Calculated properties

| compound | case | functional | remark | result |
|---|---|---|---|---|
| HfO2 on Ga-terminated GaAs(001) | mean line of the regular Hf atoms inside the amorphous HfO2 in a stack | PBEsol ΔSCF on HSE06 geometries | one small model of the interface | offset of the GaAs-VBM-referenced Hf 4f binding energy from the vacuum-referenced value for HfF4 vapor -8.93 eV |
| amorphous indium gallium zinc oxide with an atomic ratio of In:Ga:Zn = 4:2:3 | O atom (bonded to 3 In and 1 Zn; 3.00 Å from the defect) at an O vacancy (charge +2; the missing O was bonded to 2 In and 1 Ga; nearest metals In at 2.3 Å, In at 2.3 Å, Ga at 2.4 Å, Zn at 2.6 Å and Zn at 3.4 Å) | HSE06 on r2SCAN geometries | such values missed their lab check; a learned potential made the glass | ¹⁷O quadrupolar coupling constant C_Q -2.81 MHz |
| amorphous indium gallium zinc oxide with an atomic ratio of In:Ga:Zn = 1:1:4 | In atom (neighbours O at 2.12, 2.13, 2.15, 2.22 and 2.46 Å; nearest metal Zn at 2.98 Å), pristine, quenched model 1 | r2SCAN ΔSCF | not checked against measurements; a learned potential made the glass | In 3d core-level shift (CLS) from the mean In binding energy in the pristine film 0.35 eV |
| Sc-doped polar orthorhombic Hf0.5Zr0.5O2 (Pca2₁) with Sc on 6.25% of cation sites and charge-compensating vacancies on 1.56% of O sites | film orientation (111), +2% biaxial strain, Hf15Zr15Sc2O63 simulation cell, one quasi-random structure | r2SCAN+rVV10 | - | cell volume normalized per cation site 34.25 Å3; average polar anion displacement relative to the fluorite structure 0.250 Å; average in-plane normal stress, (σ1 + σ2)/2, tension positive 6.3 GPa |